Calculations on gaseous Al(SH)3 with PBE0-D3(BJ) yield an Al-S internuclear separation (center-ligand) of 2.176 angstrom, an IAO net atomic charge on the central aluminum atom of 0.78 e and a net atomic charge of the central aluminum atom by Bader partitioning of 2.27 e.